r2SCAN + T-matrix and Boltzmann transport run on monoclinic hafnium oxide, Sn replacing Hf, neutral defects, 1 × 10²⁰ cm⁻³, 300 K, RTA (remark: this method missed its lab check; the host's anharmonic force constants fit less well than usual) finished: phonon frequency at 50% thermal conductivity accumulation = 2.3 THz, phonon mean free path ℓ at which the normalised accumulated κ is 50% = 39 nm
r2SCAN+rVV10//rev-vdW-DF2 run on the reaction cyclo[C(C(C)(CH2))CH(O)CHC(C)CHCH]* + O* → cyclo[C(C(C)(CH2))CH(O)CC(C)CHCH]* + OH* on Ru(0001) (remark: not checked against measurements) finished: ΔE_r (each adsorbed species calculated separately) = 1.68 eV
PBEsol ΔSCF on r2SCAN+rVV10 geometries run on α-cristobalite SiO2(101) with 4.9 single silanols per nm², C atom (in C10H24N3W; bonded to N and 3 C; one of 2 alike) of the adsorbed product of the step O-H* + W(NtBu)2(NMe2)2 → O-W(NtBu)2(NMe2)* + HNMe2, coverage 0.61 per nm² (remark: its lab check passed, but had no case like this; the product may have lower forms) finished: BE(C 1s) relative to E_vac of the surface prior to adsorption (single-line experimental calibration) = 291.24 eV
r2SCAN+rVV10 run on (NH2 + H)/Si(100)-(2×1) (one pair on each dimer, every NH2 on the same side of the row), etch step (*Si)2(*SiH)Si(NH2) + HF(g) + H2O(g) → (*Si)2SiF(NH2) + *SiH2 + H2O(g) (HF breaking the Si-Si dimer bond, with H2O as the proton's relay), periodic slab with a lateral area of 1.18 nm² (remark: its k-points omit Γ, so the gap may be too wide) finished: calculated E_gap (thin slab, incl. surface states, before reaction) = 1.52 eV, calculated energy gap E_g of the thin slab with its surface states at the transition state = 1.57 eV, calculated electronic band gap of the thin slab model at the end of the step, including surface states, with any evolved gas removed = 1.60 eV